{"formula": "the aqueous cleavage of the Si-Si bond of SiH-Si across the dimer of a nine-atom cage cut from Si(100) and capped with H (a cluster model of silicon) by water", "case": "3 further explicit waters, in pure water, direct path with no adduct", "xc": "B3LYP-D4/C-PCM", "remark": "this method missed its lab check", "Gibbs free energy rise ΔG (25 °C, between the two barrier-defining points of ωB97M-V) [kJ/mol]": 110.4}
{"formula": "GaSb", "sg": "F-43m, no. 216", "case": "He occupying an interstitial site at an APB on the (110) plane, charge state 0", "xc": "r2SCAN (VASP)", "Bader charge of He at the lowest-energy site in the fault [e]": -0.1, "minimum He–Ga separation for the most stable site within the fault [Å]": 2.656, "Bader charge on He in the bulk-like region far from the fault [e]": -0.1, "shortest He–Ga bond length far from the fault [Å]": 2.690, "defect relaxation volume away from the fault, in the bulk-like region [Å³]": 3.8}
{"formula": "HCOOH/m-HfO2(-111), hydroxylated (terminal OH: 2.3 nm⁻², bridging OH: 2.3 nm⁻², H2O: 2.3 nm⁻²)", "case": "coverage 0.76 per nm², reacted: split into CHO2 (on Hf) and H (on O), 1 O-H bond opened", "xc": "rev-vdW-DF2//r2SCAN+rVV10", "remark": "not checked against measurements; other products may be lower", "ΔE_ads, reactive, from the gas phase (exothermic < 0) [eV]": -1.45}
{"formula": "Si0.5Ge0.5(100)-(2×1), with one F on each dimer atom", "case": "etch step (*Ge)2(*SiF)GeF + H(g) → (*Ge)2GeHF + *SiF• (H• breaking the Ge-Si dimer bond, from the Ge side), 1.22 nm² cell", "xc": "r2SCAN+rVV10", "remark": "one random arrangement of the alloy", "change in zero-point energy from the separated reactants to the product [eV]": 0.18}
{"formula": "reaction HfCl4(AsH3)(g) → HfCl4(g) + AsH3(g)", "xc": "PBE0-D3(BJ)//ωB97X-D3(BJ)", "remark": "not checked against measurements", "bond dissociation energy (BDE) at 0 K [eV]": 0.33}
{"formula": "cuprite (Cu2O)", "case": "Cl dopant on an O site, charge +1, atom: O with 4 Cu at 1.83 to 1.84 Å, 3.6 Å from the defect", "xc": "r2SCAN ΔSCF", "remark": "such values missed their lab check", "binding-energy shift of the O 1s photoemission peak from its position in the defect-free material [eV]": 0.55, "initial-state term of ΔEB(O 1s) (defective minus perfect crystal) [eV]": 0.54, "screening contribution to the O 1s binding-energy shift with respect to the pristine crystal [eV]": 0.01}
{"formula": "S-site Fe in free-standing 2H-MoS2 single layer", "xc": "r2SCAN+rVV10", "remark": "such values missed their lab check", "charge-state transition level (+/0) referenced to the VBM [eV]": 0.63, "donor ionization energy (+/0) [eV]": 1.14, "(+1/0) charge transition level relative to the vacuum level [eV]": -5.53, "acceptor ionization energy (0/−) [eV]": 1.62, "charge-state transition level (0/−) under the CBM [eV]": 0.15, "(0/-1) charge transition level relative to the vacuum level [eV]": -4.54}
{"formula": "amorphous phase of InGaZnO4 (270 K/ps quench)", "case": "H atom (neighbours Zn at 1.79 Å (which has 4 O), Zn at 1.97 Å (4 O), In at 2.30 Å (5 O); nearest O at 2.30 and 2.36 Å) at interstitial H (charge 0; as H on metal; nearest metals Zn at 1.8 Å, Zn at 2.0 Å, In at 2.3 Å, Ga at 2.7 Å and Ga at 3.1 Å)", "xc": "HSE06 on r2SCAN geometries", "remark": "a learned potential made the glass; this form is never the stable one in HSE06", "s-channel spin population in the atom's projector augmented-wave sphere [electrons]": 0.217}
{"formula": "Σ17 (223)[1-10] symmetric tilt grain boundary in fluorite CoSi2", "xc": "PBEsol", "remark": "not checked against measurements; may include another fault beside the boundary; a lower structure may exist; may depend on the cell's size; the boundary is a wide layer", "grain-boundary energy, γGB [J m-2]": 1.183}
{"formula": "B on N's site in free-standing monolayer h-BN", "xc": "rev-vdW-DF2", "remark": "depends on the cell's size; not checked against measurements", "formation energy when neutral (from α-B and N2 gas) [eV]": 6.89, "defect formation energy in the neutral charge state, B-rich limit [eV]": 4.34, "defect formation energy in the neutral charge state, N-rich limit [eV]": 9.44}
{"formula": "diamond(100) slab with H surface coverage of 15.8 atoms per square nanometre, built from the bare (2×1) surface with symmetric dimers", "case": "1.01 nm² supercell", "xc": "HSE06//r2SCAN+rVV10", "remark": "r2SCAN+rVV10 missed its lab check on level shifts; r2SCAN+rVV10's magnetism here may be an artefact", "E_vac(modified) − E_vac(unmodified), each relative to the potential deep in the slab [eV]": -2.69}
{"formula": "bare Ru(0001)", "case": "dicarbonyl(cyclopentadienyl)cobalt adsorbed on a full inhibitor layer of bis(dimethylamino)dimethylsilane (bound by SiMe2(NMe2)2 → SiC6H17N2* + ½ H2; 1.9 per nm²), 1.57 nm² cell", "xc": "transition-state theory on r2SCAN+rVV10", "remark": "not checked against measurements; it binds more strongly between the inhibitors; with estimated vibrations", "log10 of the rate coefficient for molecular desorption in s⁻¹ at 150 °C": 12.1}